formula, case, theory, remark, thermochemical onset at 0 K [eV]
gas-phase dissociative ionization e⁻ + NbF5(SMe2) → NbF5 + Me2S⁺ + 2 e⁻, -, PBE0-D3(BJ)//ωB97X-D3(BJ), not checked against measurements, 9.31
the gas-phase dissociative electron attachment e⁻ + Fe(CO)4(PF3) → Fe(CO)3(PF3)⁻ + CO, -, r2SCAN-D4//ωB97X-D3(BJ), not checked against measurements; the double hybrid and the other functionals disagree, -0.81
gas-phase dissociative ionization e⁻ + SnCl3(OMe) → SnCl3 + OCH3⁺ (rearranged) + 2 e⁻, -, CCSD(T)//ωB97X-D3(BJ), not checked against measurements, 10.36
gas-phase dissociative ionization e⁻ + Pt(CO)3(NMe3) → Pt(CO)3⁺ + NMe3 + 2 e⁻, -, r2SCAN-D4//ωB97X-D3(BJ), not checked against measurements, 9.23
gas-phase dissociative ionization e⁻ + TaO(OH)(OtBu)2 → TaO(OH)(OtBu) + OtBu⁺ (rearranged) + 2 e⁻, -, r2SCAN-D4//ωB97X-D3(BJ), not checked against measurements, 10.97
gas-phase dissociative electron attachment e⁻ + SnEt4 → SnEt3⁻ + C2H5, -, CCSD(T)//ωB97X-D3(BJ), not checked against measurements, 1.14
gas-phase dissociative ionization e⁻ + CoCp(CO)(NMe3) → Co(CO)(NMe3)⁺ + Cp + 2 e⁻, -, B2GP-PLYP-D3(BJ)//ωB97X-D3(BJ), not checked against measurements; the double hybrid and the other functionals disagree; a ground state's spin is unsure; spin-contaminated, 7.81
gas-phase dissociative ionization e⁻ + BMe2(NEt2) → BMe(NEt2) + CH3⁺ + 2 e⁻, -, CCSD(T)//ωB97X-D3(BJ), not checked against measurements, 14.16
gas-phase dissociative ionization e⁻ + Co(iPr-amd)2 → Co(iPr-amd)⁺ + iPr-amd + 2 e⁻, "iPr-amd: N,N'-diisopropylacetamidinato", B2GP-PLYP-D3(BJ)//ωB97X-D3(BJ), not checked against measurements, 10.25
gas-phase reaction e + W(PF3)4 → PF3⁺ + W(PF3)3 + 2e, -, B2GP-PLYP-D3(BJ)//ωB97X-D3(BJ), not checked against measurements, 13.20
the gas-phase dissociative electron attachment e⁻ + Pt(OH)(dmap) → Pt(OH) + dmap⁻, dmap: 1-dimethylamino-2-propoxo, r2SCAN-D4//ωB97X-D3(BJ), not checked against measurements, 2.40
gas-phase dissociative ionization e⁻ + NbHEt4 → NbHEt3 + C2H5⁺ + 2 e⁻, -, PBE0-D3(BJ)//ωB97X-D3(BJ), not checked against measurements, 10.01
gas-phase dissociative electron attachment e⁻ + Te(NEt2)(OH) → Te(OH) + NEt2⁻, -, r2SCAN-D4//ωB97X-D3(BJ), not checked against measurements, 1.16
gas-phase ion-pair formation e⁻ + MoCl(NCMe)2 → MoCl(NCMe)⁻ (rearranged) + MeCN⁺ + e⁻, NCMe: acetonitrile, B2GP-PLYP-D3(BJ)//ωB97X-D3(BJ), not checked against measurements, 12.72
the gas-phase dissociative ionization e⁻ + As(NEtMe)2(OH) → As(NEtMe)2 + OH⁺ + 2 e⁻, -, r2SCAN-D4//ωB97X-D3(BJ), not checked against measurements, 16.51
the gas-phase ion-pair formation e⁻ + Pt(CO)3(PMe3) → Pt(CO)3⁻ + PMe3⁺ + e⁻, -, PBE0-D3(BJ)//ωB97X-D3(BJ), not checked against measurements, 7.49